| Compound | Space group | System | Theory | Remark | Result |
|---|---|---|---|---|---|
| substitutional N on the O site at the 180° (11-20) domain wall of LiNbO3 (R3c) | - | the Y wall, charge -1, defect at (0.625, 0.875, 0.25) of the non-polar parent's rhombohedral cell, one defect per 82 Å² of wall | HSE06 on r2SCAN+rVV10 geometries | not checked against measurements | ΔE‡ for motion of the undefected domain wall, same area of wall 0.219 eV |
| diamond cubic Si | Fd-3m | vacancy of Si next to interstitial F, charge 0, spin 1/2, about Cs symmetry, nucleus: Si with 4 Si at 2.35 to 2.36 Å, 5.82 Å from the atom with the most spin | r2SCAN on HSE06 geometries | - | Voronoi atomic spin population ρ 0.019 electrons |